Calculated properties

Task: estimate the RPBE result for monoclinic PtNi7Ge2Si6 (space group Pm, monoclinic) (+1.2% biaxial strain parallel to (010)).
Answer: density of states within about 0.4 eV of the Fermi level 0.302 states/eV per atom

Task: estimate the PBEsol result for cubic ferrous chromite (FeCr2O4) (space group Fd-3m, cubic) (uniaxial [110] strain of -1%) (remark: doubtful).
Answer: density of states within about 0.4 eV of the Fermi level 0.452 states/eV per atom and spin polarisation near the Fermi level 85.01 %

Q: What does PBE give for trigonal Ti3Ta5C4 (space group P3m1, trigonal) (uniaxial [0001] strain of -1.5%, laterally clamped) (remark: doubtful: the average over energy may be far from the value at the Fermi level itself, and can even change the other way)?
A: The density of states within about 0.4 eV of the Fermi level is 0.608 states/eV per atom.

Q: What does PBE give for rhombohedral Sn2Si5C2Ge5 (space group R3m, rhombohedral) (uniaxial [0001] strain of +1%)?
A: The density of states within about 0.4 eV of the Fermi level is 0.125 states/eV per atom, the energy relative to the unstrained cell is 1.056 meV/atom and the uniaxial stress, positive in tension is 1.621 GPa.

Q: What does AM05 give for orthorhombic Pt10AuAlP2 (space group Pmmm, orthorhombic) (+1.5% biaxial strain parallel to (001)) (remark: doubtful)?
A: The density of states within about 0.4 eV of the Fermi level is 0.445 states/eV per atom.

Q: What does PBE give for orthorhombic WIrO4 (space group Pmmm, orthorhombic) (uniaxial [100] strain of -0.5%)?
A: The density of states within about 0.4 eV of the Fermi level is 0.476 states/eV per atom.

Task: estimate the PBEsol result for tetragonal CdCoO2 (space group P-4m2, tetragonal) (uniaxial [110] strain of +1%) (remark: doubtful).
Answer: density of states within about 0.4 eV of the Fermi level 0.502 states/eV per atom

Task: estimate the PBE result for monoclinic elemental bismuth (Bi) (space group C2/m, monoclinic).
Answer: density of states within about 0.4 eV of the Fermi level 0.564 states/eV per atom

Task: estimate the PBE result for Cr3CuN (space group P-4m2) (on the lattice of Cr3AgN).
Answer: density of states within about 0.4 eV of the Fermi level 0.774 states/eV per atom and largest spin moment on one atom 2.175 μB

Q: What does optB88-vdW give for monoclinic ZrWGe4 (space group P2, monoclinic)?
A: The density of states within about 0.4 eV of the Fermi level is 0.352 states/eV per atom.

Task: estimate the RPBE result for orthorhombic WHf3O8 (space group Cmmm, orthorhombic) (remark: doubtful: the average over energy may be far from the value at the Fermi level itself, and can even change the other way).
Answer: density of states within about 0.4 eV of the Fermi level 0.529 states/eV per atom

Task: estimate the PBE+D3(BJ) result for hexagonal ZrW2MoS8 (space group P-6m2, hexagonal) (remark: doubtful).
Answer: density of states within about 0.4 eV of the Fermi level 0.126 states/eV per atom

Q: What does PBEsol give for tetragonal Ba2YCu3O8 (space group P4/mmm, tetragonal) ((001) biaxial strain, ε∥ = +2%, ε⊥ = 0)?
A: The density of states within about 0.4 eV of the Fermi level is 0.559 states/eV per atom, the energy relative to the unstrained cell is 10.63 meV/atom and the mean in-plane stress, positive in tension is 7.073 GPa.

Task: estimate the PBEsol result for orthorhombic Ta2NbN3 (space group Imm2, orthorhombic) (uniaxial [001] strain of +1.2%).
Answer: density of states within about 0.4 eV of the Fermi level 0.083 states/eV per atom, energy relative to the unstrained cell 2.620 meV/atom and uniaxial stress, positive in tension 6.630 GPa

Task: estimate the PBE result for Cd4Zn2S3Se3 (space group P-3m1) (remark: doubtful).
Answer: density of states within about 0.4 eV of the Fermi level 0.148 states/eV per atom

Q: What does RPBE give for tetragonal Hf2MnCo (space group I4/mmm, tetragonal) (remark: doubtful: the average over energy may be far from the value at the Fermi level itself, and can even change the other way)?
A: The density of states within about 0.4 eV of the Fermi level is 0.633 states/eV per atom.

Task: estimate the PBEsol result for monoclinic HfZr3S8 (space group C2/m, monoclinic).
Answer: density of states within about 0.4 eV of the Fermi level 0.247 states/eV per atom

Q: What does LAK give for tetragonal WMoGeSi3 (space group P4mm, tetragonal) (+1.2% biaxial strain parallel to (001)) (remark: doubtful)?
A: The density of states within about 0.4 eV of the Fermi level is 0.099 states/eV per atom.

Task: estimate the PBE result for triclinic Ta2NbWO8 (space group P-1, triclinic).
Answer: density of states within about 0.4 eV of the Fermi level 0.427 states/eV per atom

Q: What does PBEsol give for hexagonal TaFeGe (space group P-62m, hexagonal) ((0001)-layered antiferromagnetic order)?
A: The density of states within about 0.4 eV of the Fermi level is 0.678 states/eV per atom, the largest spin moment on one atom is 1.326 μB and the energy relative to the ferromagnetic start is -2.99 meV per Fe atom.

Q: What does r2SCAN give for cubic Ba4Bi3 (space group I-43d, cubic) (-1.5% biaxial strain parallel to (111)) (remark: doubtful)?
A: The density of states within about 0.4 eV of the Fermi level is 0.621 states/eV per atom.

Task: estimate the GFN1-xTB (tight binding) result for Pb2Si6C7Ge (space group P3m1) (-3.6% biaxial strain in the (0001) plane, other dimensions held).
Answer: density of states within about 0.4 eV of the Fermi level 0.212 states/eV per atom, energy relative to the unstrained cell 41.84 meV/atom and mean in-plane stress, positive in tension -14.19 GPa

Q: What does LDA give for monoclinic CSi11 (space group Cm, monoclinic)?
A: The density of states within about 0.4 eV of the Fermi level is 0.066 states/eV per atom.

Task: estimate the PBE result for klockmannite cupric selenide (space group P63/mmc, hexagonal).
Answer: density of states within about 0.4 eV of the Fermi level 0.381 states/eV per atom

Q: What does revPBE give for orthorhombic VFe7B4 (space group Cmm2, orthorhombic)?
A: The density of states within about 0.4 eV of the Fermi level is 0.877 states/eV per atom, the spin polarisation near the Fermi level is -3.38 % and the largest spin moment on one atom is 1.821 μB.

Q: What does TPSS give for trigonal Ag5Cu2Al5 (space group P3m1, trigonal) (remark: doubtful)?
A: The density of states within about 0.4 eV of the Fermi level is 0.344 states/eV per atom.

Task: estimate the PBE result for monoclinic Ti3V3C2N4 (space group C2/m, monoclinic) (-1.2% biaxial strain parallel to (001)).
Answer: density of states within about 0.4 eV of the Fermi level 0.513 states/eV per atom, energy relative to the unstrained cell 5.114 meV/atom and mean in-plane stress, positive in tension -7.389 GPa

Task: estimate the PBE result for Ti2NbVO8 (space group Pmmm) (-0.5% biaxial strain in the (001) plane).
Answer: density of states within about 0.4 eV of the Fermi level 0.415 states/eV per atom, spin polarisation near the Fermi level 59.32 %, largest spin moment on one atom 1.075 μB, energy relative to the unstrained cell 0.993 meV/atom and mean in-plane stress, positive in tension -2.783 GPa

Task: estimate the PBEsol result for trigonal Ba3SrRu2O9 (space group P-3m1, trigonal).
Answer: density of states within about 0.4 eV of the Fermi level 0.558 states/eV per atom and spin polarisation near the Fermi level 8.00 %

Q: What does PBE+D3(BJ) give for NbW3S3Se5 (space group Pm)?
A: The density of states within about 0.4 eV of the Fermi level is 0.249 states/eV per atom.

Q: What does PBE give for Si (space group Pm-3m) (remark: doubtful)?
A: The density of states within about 0.4 eV of the Fermi level is 0.445 states/eV per atom.

Task: estimate the PBEsol result for orthorhombic HfTi3Si8 (space group Amm2, orthorhombic) (-2% biaxial strain parallel to (100)).
Answer: density of states within about 0.4 eV of the Fermi level 0.266 states/eV per atom, energy relative to the unstrained cell 10.77 meV/atom and mean in-plane stress, positive in tension -5.628 GPa